Within r2SCAN+rVV10, the reaction GaCl3(g) → GaCl2* + Cl* (dissociative adsorption) at two bonded surface atoms (bare Si and bare Si) on H-covered Si(110) surface, apart from the reacting sites (1.25 nm² supercell) (remark: this method missed its lab check on barriers; no saddle was found) is found to have a forward barrier from the beginning of the reaction path of 0.00 eV. The reaction O-H* + Al(iBu)3 → O-Al(iBu)2* + isobutane (Al(iBu)3 = triisobutylaluminium) on model SiOCH: methylated a-SiO2, 2.8 Si-CH3 nm⁻², 1.4 OH nm⁻² (surface cell area 1.45 nm²) was studied in r2SCAN+rVV10 (remark: this method missed its lab check on barriers; crowded by its periodic images; one patch of a glass that a learned potential made; the slab may have a lower form), where its reaction barrier from the adsorbed state equals 0.30 eV.